tetragonal SrHfO₃(100), film thickness 5.7 Å by DFT (PBE) (remark: doubtful: it includes the strain energy of another functional's geometry) → E_surf 1.11 J/m²
3R-MoSSe, isolated sheet, thickness 1 layer by DFT (PBE) (remark: doubtful) → E_vac − E_CBM 3.50 eV
LiOsO3 in R-3c by r²SCAN+rVV10 → mean density of states in a window of roughly ±0.2 eV centred on EF 0.516 states/eV per atom
TaNbO5 in P1, Sn substituting for Nb, 1 in 4 by DFT (PBE) → ΔE_sub 5.85 eV
Ti₂Pt₂GeSi in R3m, neutral vacant Ge site, 24-atom simulation cell, with respect to the elemental phases by r2SCAN meta-GGA → ΔEf 3.92 eV
C14 TaCo2 in P63/mmc, (10-10) surface, 8.3 Å film by r²SCAN+rVV10 → mean density of states in a window of roughly ±0.2 eV centred on EF 1.223 states/eV per atom, spin polarization around the Fermi energy -33.01 %, maximum atom-resolved spin moment 1.750 Bohr magnetons
CuSn₃O₄ in Pmm2, neutral vacant Sn site (site 2 of 2), calculated in a cell of 32 atoms by DFT (PBE) → mean density of states in a window of roughly ±0.4 eV centred on EF 0.241 states/eV per atom
Ga₄Te₂SeS in P3m1, Si incorporated on the Ga sublattice (site 4 of 4), substituted fraction x = 1/16 by PBE+D3(BJ) → ΔE_sub 1.26 eV